Computed values

- Mg2La4HgSn (Pmmm): r²SCAN mean atomic volume 30.8 Å3/atom
- Ca₂Pd₃Sb₂ (C2/m): PET-MAD-S 1.6 (machine-learned potential) mean atomic volume 21.7 Å3/atom
- BaCaO₆RuSr (F4̄3m): SevenNet-0 (machine-learned potential) (remark: not the ground state) mean atomic volume 14.6 Å3/atom
- Ba₄S₂Sb (Cmcm): PBEsol mean atomic volume 36.7 Å3/atom
- TiV₃ (P4/nmm): SevenNet-l3i5 (machine-learned potential) mean atomic volume 14.3 Å3/atom
- TiBr2 (C2/m): HSE06+D3 mean atomic volume 23.5 Å3/atom
- Zr4Zn2O (P-1): SevenNet-0 (machine-learned potential) mean atomic volume 17.4 Å3/atom
- AlO₃Sr (Pm3̄m): PBEsol+D3(BJ) mean atomic volume 10.7 Å3/atom
- AgGaSeTe (I2₁2₁2₁): N12 mean atomic volume 27.3 Å3/atom
- AlLiNiSc (Imm2): vdW-DF2 mean atomic volume 15.3 Å3/atom
- GeHfNi₂SiTi (Cm): PBEsol mean atomic volume 15.1 Å3/atom
- AsC₂Hf₄S (P6̄m2): PBEsol mean atomic volume 15.0 Å3/atom